Computed values

Q: What does r2SCAN+rVV10 with HSE06 band edges give for Bi2In4S9(001) (P21/m) on a Cu2GeSe3(010) (Cc) substrate?
A: The valence band offset of Bi2In4S9 with respect to Cu2GeSe3 is -1.54 eV and the conduction band offset of Bi2In4S9 with respect to Cu2GeSe3 is 0.280 eV.

Q: What does r2SCAN meta-GGA give for a La3Mg gate on amorphous Al2O3 (remark: a learned potential made the glass)?
A: The work function Φ of the detached electrode is 2.69 eV.